## Ra₃Er₂O₅Br₂ (space group No. 139)
DFT-r2SCAN results
remark: 4f levels left out
theoretical band gap Eg: 4.50 eV